Simulation summary

Task: estimate the r2SCAN result for Sc₄In₂O₉ [P3̄c1].
Answer: shear modulus 79 GPa and Young's modulus 208 GPa

Task: estimate the r2SCAN result for ZrNbC₂ [P4/mmm].
Answer: shear modulus 193 GPa and Young's modulus 466 GPa
Measurements on Zr0.5Nb0.5C (alloy, Fm-3m) find a Young's modulus of 451 GPa (before irradiation).

Q: What does PBEsol give for Sc3BiN [Pm-3m]?
A: The shear modulus is 56 GPa and the Young's modulus is 143 GPa.

Q: What does r2SCAN+rVV10 give for Be₂SiS₄ [I4̄]?
A: The shear modulus is 53 GPa and the Young's modulus is 128 GPa.

Task: estimate the r2SCAN result for CaMg₅Au [Cmcm].
Answer: shear modulus 19 GPa and Young's modulus 50 GPa

Q: What does r2SCAN give for RbNiN₂ [P4/mmm]?
A: The shear modulus is 23 GPa and the Young's modulus is 59 GPa.

Task: estimate the PBEsol result for Ba₂Nd₇P₆ [R3̄m].
Answer: shear modulus 19 GPa and Young's modulus 50 GPa

Q: What does r2SCAN give for ZnZr2WO8 [P-1]?
A: The shear modulus is 69 GPa and the Young's modulus is 183 GPa.